First-principles data

According to r²SCAN, Sn2Ni5Y (Immm, No. 71) has a DOS at the Fermi level (SOC included) of 0.81 per eV per atom.
At the r²SCAN level, PtIr2Mo2B5 (Imm2, No. 44) shows a DOS at the Fermi level (SOC included) of 0.39 per eV per atom.
According to r²SCAN, Au4PdMg2 (I4/mmm, No. 139) has a DOS at the Fermi level (SOC included) of 0.27 per eV per atom.
At the r²SCAN level, Hf2Zr3Zn (P4/mmm) shows a DOS at the Fermi level (SOC included) of 1.24 per eV per atom and an E_coh with spin-orbit coupling of 5.12 eV/atom.
According to r²SCAN, CuPd14Sb (Amm2, No. 38) has a DOS at the Fermi level (SOC included) of 1.20 per eV per atom.
At the r²SCAN level, ordered Ta2.5Nb2.5Si3 (Cm, No. 8) shows a DOS at the Fermi level (SOC included) of 0.44 per eV per atom and an E_coh with spin-orbit coupling of 6.74 eV/atom.
According to r²SCAN, Pd2CaSb2 (I4/mmm, No. 139) has a DOS at the Fermi level (SOC included) of 0.35 per eV per atom.
At the r²SCAN level, Pt12NbTi3 (P4/mmm, No. 123) shows a DOS at the Fermi level (SOC included) of 0.54 per eV per atom and an E_coh with spin-orbit coupling of 5.94 eV/atom.